{"formula": "hexagonal CsBa₂PCl₂", "sg": "P6̄m2", "xc": "PET-OMat-S (machine-learned potential)", "lowest optical phonon frequency at Γ (imaginary shown as negative) [cm⁻¹]": 28.26}
{"formula": "tetragonal In₂CoF₄", "sg": "I4/mmm", "xc": "PET-OMat-S (machine-learned potential)", "lowest optical phonon frequency at Γ (imaginary shown as negative) [cm⁻¹]": -58.77}
{"formula": "orthorhombic Li₂VNbO₆", "sg": "Amm2", "xc": "SevenNet-0 (machine-learned potential)", "lowest optical phonon frequency at Γ (imaginary shown as negative) [cm⁻¹]": 68.21}
{"formula": "rhombohedral TiBiRu₂O₆", "sg": "R3", "xc": "PET-OMat-S (machine-learned potential)", "lowest optical phonon frequency at Γ (imaginary shown as negative) [cm⁻¹]": 93.70}
{"formula": "PtSe₂", "case": "2D form, +0.5% in-plane uniaxial strain perpendicular to the shortest lattice vector", "xc": "PET-OMAD-S (machine-learned potential)", "lowest optical phonon frequency at Γ (imaginary shown as negative) [cm⁻¹]": 177.4}
{"formula": "Pb2ZrTiO6", "sg": "Amm2", "xc": "SevenNet-0 (machine-learned potential)", "lowest optical phonon frequency at Γ (imaginary shown as negative) [cm⁻¹]": 23.29}
{"formula": "tetragonal TiSiC₂", "sg": "P4̄m2", "xc": "GGA-PBE", "lowest optical phonon frequency at Γ (imaginary shown as negative) [cm⁻¹]": 260.3}
{"formula": "monoclinic TiMoN₂", "sg": "C2/m", "xc": "GGA-PBEsol", "lowest optical phonon frequency at Γ (imaginary shown as negative) [cm⁻¹]": 87.84}
{"formula": "tetragonal Ti₇Cu₃Al₄", "sg": "P4mm", "xc": "MACE-MPA-0 (machine-learned potential)", "lowest optical phonon frequency at Γ (imaginary shown as negative) [cm⁻¹]": 52.79}
{"formula": "rhombohedral Pt₃Zn₃Al₂", "sg": "R3m", "xc": "PET-OMAD-S (machine-learned potential)", "lowest optical phonon frequency at Γ (imaginary shown as negative) [cm⁻¹]": 33.71}
{"formula": "tetragonal SnWO₅", "sg": "I4mm", "xc": "PET-OMat-S+D3(BJ) (machine-learned potential)", "lowest optical phonon frequency at Γ (imaginary shown as negative) [cm⁻¹]": -154.8}
{"formula": "rhombohedral RuFe₃Si₄", "sg": "R3", "case": "biaxial ε∥ = +0.5%, (0001) plane", "xc": "PET-OMat-S (machine-learned potential)", "lowest optical phonon frequency at Γ (imaginary shown as negative) [cm⁻¹]": 180.4}